## AgCoAl (I4mm), (001) in-plane biaxial strain of +3%
DFT (PBEsol) results
lowest ω_opt(Γ) (< 0 if imaginary): 138.7 cm-1